First-principles data

Calculations on HfCp(NMe2)3 adsorbed on bare Pt(111) (coverage 0.94 per nm², intact) with r2SCAN+rVV10 yield a shortest bond from adsorbate N to surface Pt of 2.13 Å, a largest Hf-N bond length change upon adsorption of 0.150 Å, a largest Hf-C bond length change upon adsorption of 0.092 Å and a largest C-N bond length change upon adsorption of 0.026 Å.
With PBEsol, we obtain for the solute W on the (111) surface of Cu [Fm-3m] (unreconstructed, with the B step (close-packed, with a triangular microfacet), on the vicinal (332) surface with terraces 11.7 Å wide, one W per 7.6 Å of step, with W as an adatom on the terrace, in an fcc hollow) a μ(W) of 2.3 μ_B.
Calculations on a Zn atom (bonded to 4 O; 3.89 Å from the defect) at an O vacancy (charge 0; the missing O was bonded to 3 In and 1 Zn; nearest metals In at 1.8 Å, Zn at 1.8 Å, In at 2.5 Å, In at 3.1 Å and Zn at 3.6 Å) in amorphous oxide with a metal composition of In:Ga:Zn = 4:2:3 with HSE06 on r2SCAN geometries (remark: such values missed their lab check; a learned potential made the glass) yield a ⁶⁷Zn quadrupole coupling constant (C_Q) of 33.8 MHz.
With LDA on r2SCAN+rVV10 geometries, we obtain for a freestanding (110)-oriented monoclinic HfO<sub>2</sub> (P21/c) thin film with a thickness of 8 cation layers (bare) (remark: not checked against measurements) a surface energy (mean of both faces) of 1.72 J/m2, a relative energy ΔE referenced to monoclinic P21/c bulk of 507.9 meV per cation and an abs. face-to-face vacuum-level offset of 0.00 eV.
Calculations on an O atom (bonded to 1 In and 2 Ga; 2.30 Å from the defect) at interstitial H (charge -1; as H on metal; nearest metals Ga at 1.7 Å, Zn at 1.9 Å, Ga at 2.4 Å, Ga at 2.6 Å and Ga at 3.2 Å) in amorphous InGaZnO4 (cooled at 3 K/ps) with HSE06 on r2SCAN geometries (remark: such values missed their lab check; a learned potential made the glass; usually not the lowest form at this charge) yield a C_Q (e²qQ/h) of ¹⁷O of 4.63 MHz.
With optB88-vdW//PBE0-D3(BJ), we obtain for the gas-phase reaction Al(CH3CH(CH2)CH3)Br2 → Al(CH3CH(CH2)CH3)Br + Br (remark: not checked against measurements) a 298 K enthalpy of reaction of 402.8 kJ/mol.
Calculations on the vacancy–Mg complex (V<sub>N</sub>–Mg<sub>Al</sub>) in wurtzite AlN (charge 0, atom: Mg with 3 N at 2.01 to 2.03 Å, part of the defect) with r²SCAN (remark: the vacancy's electrons may be shared out unevenly) yield a net Bader charge on Mg in the ground state of 1.58 e.
With HSE06 on r2SCAN+rVV10 geometries, we obtain for tetragonal (P42/nmc) HfO<sub>2</sub> with Zr on 25% of the cation sites, the dopants occupying adjacent cation planes in turn, normal to the c axis of the polar phase (stress-free, Hf24Zr8O64 cell) (remark: the same calculation in r2SCAN+rVV10 missed its lab check) an E − E_Pca2_1 of 66.1 meV per formula unit.
Calculations on the recoil ejection of SiF from the surface of initially bare Si(100), with buckled dimers (p(2×2)), then modified (added F: 6.8 per nm²) (kick along the outward normal to the group SiF as a whole, which has 3 Si-Si bonds to the surface and whose Si lies 1.51 Å below the highest atom, 1.18 nm² cell at 0 K, one trajectory after a recoil of 8.498 eV) with r2SCAN molecular dynamics yield a height gain of the SiF after 9 fs of 0.52 Å, a height gain of the SiF after 18.84 fs of 1.03 Å, a height gain of the SiF after 30.67 fs of 1.52 Å, a height gain of the SiF after 45.37 fs of 2.03 Å, a height gain of the SiF after 61.06 fs of 2.51 Å and a height gain of the SiF after 80.8 fs of 3.04 Å.
Calculations on P incorporated on the B sublattice in hexagonal BN (in the growth that favours it most, with chemical potentials relative to the elements of 0 eV for P and -1.77 eV for B) with r2SCAN+rVV10 with HSE06 band edges (remark: the defect may not keep this charge in a larger cell; not checked against measurements) yield a formation energy in the -1 charge state with the Fermi level at the valence band maximum of 7.79 eV.
With HSE06 on r2SCAN geometries, we obtain for the metal with the most spin at interstitial H (charge 0; with a neutral H atom or a hole on O) in a-InZnO (In:Zn = 2:1) (remark: a learned potential made the glass; the isotropic part lacks core polarization; such forms are almost never the stable ones; most sites ionize in HSE06) an isotropic ⁶⁷Zn hyperfine coupling (mean over 4 sites where that is Zn) of -50.0 MHz, an isotropic ⁶⁷Zn hyperfine coupling (lowest of 4 sites where that is Zn) of -82.0 MHz, an isotropic ⁶⁷Zn hyperfine coupling (highest of 4 sites where that is Zn) of -24.0 MHz and a scatter (1σ) of the isotropic ⁶⁷Zn hyperfine coupling (over 4 sites where that is Zn) of 27 MHz.
With r2SCAN with semicore states, we obtain for a Ga atom (bonded to 5 O at 1.86 to 2.04 Å) in amorphous In-Ga-Zn oxide (In:Ga:Zn = 2:3:1) (defect-free, quenched sample 2) (remark: such values missed their lab check; a learned potential made the glass) a ⁷¹Ga quadrupolar coupling constant C_Q of 16.8 MHz.
With r²SCAN, we obtain for the C–Al complex (C<sub>Si</sub>–Al<sub>Si</sub>) in β-Si<sub>3</sub>N<sub>4</sub> (charge -1, Cs symmetry, atom: the defect's C, with 4 N as neighbours) an on-site IFC along the stiffest principal axis (rest of the lattice fixed) of 30.0 eV/Å², an intermediate principal value of the onsite force-constant tensor Φ<sub>ii</sub> (all other atoms clamped) of 24.9 eV/Å² and a minimum principal value of the onsite force-constant tensor Φ<sub>ii</sub> (all other atoms clamped) of 22.2 eV/Å².
Calculations on fluorine interstitial (F_i) in a-In-Ga-Zn-O with In:Ga:Zn = 2:1:1 (at a site where it rests at charge -1 as a fluoride ion, with F bonded to In at 2.14 Å, In at 2.22 Å, Fermi level at the conduction band minimum, against ½F2) with HISS (remark: a learned potential made the glass; not checked against measurements; one site in one model) yield a defect formation energy E^f[X^q] for q = -1 of -3.71 eV.
Calculations on the surface reaction Al(acac)Cl2(ads) → AlCl2(ads) + acac(ads) on NiAl(110) with Al/Ni termination (acac: acetylacetonate) with harmonic transition-state theory on RPBE//rev-vdW-DF2 (remark: the reactant is unbound in this method, so this means little) yield a log10 of the rate constant of the forward reaction in s⁻¹ at 200 °C of 4.0, a log10 of the rate constant of the forward reaction in s⁻¹ at 300 °C of 5.6 and a log10 of the rate constant of the forward reaction in s⁻¹ at 400 °C of 6.8.
With PBEsol ΔSCF on HSE06 geometries, we obtain for a Hf atom (bonded to 7 O at 2.04 to 2.25 Å; 6.1 Å into the amorphous HfO2 from the interface) in a stack of a-HfO<sub>2</sub>/a-SiO<sub>2</sub> stack (remark: atoms' shifts narrowly missed their lab check; one small model of the interface; the frozen core made Hf's shifts 21% too large in test molecules) a Hf 4f core-level shift with respect to the mean binding energy in the a-HfO<sub>2</sub> interior of -0.01 eV, an initial-state Hf 4f CLS (vs. a-HfO<sub>2</sub> interior average) of 0.02 eV and a total minus initial-state Hf 4f core-level shift (both relative to the mean line inside the amorphous HfO<sub>2</sub>) of -0.03 eV.
With r2SCAN-D4/SMD//B3LYP-D4, we obtain for the aqueous Si(OH)<sub>3</sub>-OB(OH)<sub>2</sub> + H2O reaction with H<sub>3</sub>PO<sub>4</sub> assistance (Si-O cleavage, borosilicate glass cluster model) (3 further explicit waters, etchant at 1 mol/L, an alternative to the lowest path found, associative path) (remark: this method missed its lab check) a Gibbs free energy barrier at 25 °C (largest rise from the reactants or any preceding minimum) of 62.3 kJ/mol.
Calculations on adsorbed CO<sub>2</sub> on Ir(111) with rev-vdW-DF2 yield a d(O–C) in the adsorbate of 1.17 Å.
Calculations on an ordered monolayer of the thiol C11H24S (R-SH → RS* + ½ H2, R = undecyl) on bare Au(111) (5.49 molecules per nm², 2 per cell) with rev-vdW-DF2 (remark: not checked against measurements; without the herringbone reconstruction) yield a bare-substrate work function of 5.47 eV.
Calculations on interstitial O in α-Al<sub>2</sub>O<sub>3</sub> [R-3c, no. 167] (charge 0, C2 symmetry, local vibrational mode: the only one, mainly a stretch of O-O) with r²SCAN (remark: its lab check passed, but had no case like this) yield a wave number within the harmonic approximation of 1018 1/cm, an ω<sub>harm</sub> (¹⁶O→¹⁸O at defect O) of 991 1/cm and a localized-mode frequency in the harmonic approximation with an O at 1.46 Å from the defect's O labeled as ¹⁸O rather than ¹⁶O of 991 1/cm.
Calculations on the gas-phase dissociation AlMe2(NHtBu)⁺ → AlMe(NHtBu)⁺ + CH3 with ωB97M-V//ωB97X-D3(BJ) (remark: not checked against measurements) yield an E<sub>diss</sub> at 0 K of 1.42 eV.
Calculations on bis(cyclopentadienyl)dimethylhafnium adsorbed on a full inhibitor layer of acetic acid (bound by AcOH + OH* → C2H3O2* + H2O; 3.4 per nm²) on amorphous SiO<sub>2</sub> with 4.1 OH/nm² (1.45 nm² cell, gas at 10 Pa) with transition-state theory on ωB97M-V//r2SCAN+rVV10 (remark: not checked against measurements; one patch of a glass that a learned potential made; the slab has a lower form; with estimated vibrations) yield a lg θ<sub>eq</sub> for molecular adsorption at 250 °C, with no reactions considered of -6.1.
Calculations on Pb<sub>2</sub>P<sub>3</sub>O<sub>10</sub> [Cm, no. 8] (r2SCAN structure, axes c < a < b) with r2SCAN + spin-orbit coupling yield a ρ×λ figure of merit (constant mean free path, from the isotropic average of the conductivity tensor) of 43.5 ×10⁻¹⁶ Ω m².
With r2SCAN+rVV10, we obtain for brookite (TiO<sub>2</sub>)_16 containing 1 substitutional Zr at Ti positions (stress-free, space group P1) (remark: not checked against measurements; the brookite cell's phonons weren't tested) an average Ti bond length of 1.945 Å, an effective number of neighbours coordinating titanium of 5.8, an average Zr bond length of 2.065 Å and an effective number of neighbours coordinating zirconium of 5.9.